First-principles data

CoSi2 (space group Fm-3m), Y on Si's site | PBEsol on r²SCAN geometries (remark: not checked against measurements) | Y impurity formation energy, referenced to bulk Y and bulk Si: 2.13 eV
Nb4N3 (space group I4/mmm), Pd on Nb's site, the lowest of the inequivalent sites | RPBE on r²SCAN geometries (remark: not checked against measurements) | Pd impurity formation energy, referenced to bulk Pd and bulk Nb: 2.38 eV
dinickel silicide (space group Pnma, #62), Br(i), most stable site, Br takes a site of Si and pushes that atom out, Br next to 9 Ni and 1 Si, host Si/Ni displaced off the lattice sites, Br taken from Br2 gas | r2SCAN (remark: not checked against measurements; the whole cell distorts with the interstitial, so it may depend much on the cell's size; the small cell strains the interstitial, raising its energy) | energy of solution ΔE_sol (ZPE not included): 7.56 eV | ZPE-corrected solution energy: 7.58 eV
nickel monoaluminide (space group Pm-3m, #221), Cd(Al) | PBEsol on r²SCAN geometries (remark: not checked against measurements) | Cd impurity formation energy, referenced to bulk Cd and bulk Al: 1.68 eV
Ti2CN (space group I41/amd, #141), Cd(Ti), ordered alloy | optB86b-vdW on r²SCAN geometries (remark: not checked against measurements) | Cd impurity formation energy, referenced to bulk Cd and bulk Ti: 6.73 eV
hafnium diboride (space group P6/mmm, #191), Li(Hf) | RPBE on r²SCAN geometries (remark: not checked against measurements; may not be converged with the cell's size) | Li impurity formation energy, referenced to bulk Li and bulk Hf: 2.44 eV
MoC (space group P-6m2), Os on C's site, rich limits set by the pure elements or spontaneous vacancies, ignoring other compounds | optB86b-vdW on r²SCAN geometries (remark: not checked against measurements) | Os impurity formation energy in the Mo-rich limit, referenced to bulk Os: 6.96 eV | Os impurity formation energy in the C-rich limit, referenced to bulk Os: 7.41 eV
Sc-Al compound ScAl (space group Pm-3m, #221), Mn(Al) | RPBE on r²SCAN geometries (remark: not checked against measurements) | Mn impurity formation energy, referenced to bulk Mn and bulk Al: 0.69 eV
antimony interstitial in amorphous Ni60Nb40, seeded in the largest open-volume sites and relaxed, site-averaged | r2SCAN (remark: not checked against measurements; a learned potential made the glass) | heat of solution relative to bulk Sb: 0.43 eV | E_sol at the saddle point of the easiest hop, referenced to bulk Sb: 2.10 eV
MoSi2 (space group I4/mmm), O trapped at a vacancy of Mo, O next to 3 Si, including the vacancy's formation, O taken from H2O with release of H2, removed Mo referred to the pure element | RPBE on rescaled r²SCAN geometries (remark: not checked against measurements; vacancy energies converge slowly with the cell's size in this crystal) | energy of solution ΔE_sol (ZPE not included): 4.34 eV | energy of dissolution (r2SCAN ZPVE included): 4.13 eV
platinum dialuminide (space group Fm-3m, #225), Be(Al), rich limits from the elemental reference phases or the onset of spontaneous vacancy formation, neglecting secondary compound phases | r2SCAN (remark: not checked against measurements) | Be impurity formation energy in the Pt-rich limit, referenced to bulk Be: -0.16 eV | Be impurity formation energy in the Al-rich limit, referenced to bulk Be: 1.29 eV
tantalum nitride (Ta4N5) (space group I4/m, #87), Re(Ta) | r2SCAN (remark: not checked against measurements) | Re impurity formation energy, referenced to bulk Re and bulk Ta: 3.35 eV